## A1 (fcc) Cu as an ideal crystal, pulled normal to (114) at 0 K with the lateral lattice held and no shear, in its smallest cell, which allows no slip, tension positive
r2SCAN meta-GGA results
normal stress at 0% strain: 0.0 GPa
normal stress at 3% strain: 5.8 GPa
normal stress at 6% strain: 10.4 GPa
normal stress at 9% strain: 14.2 GPa
normal stress at 12% strain: 17.2 GPa
normal stress at 15% strain: 19.6 GPa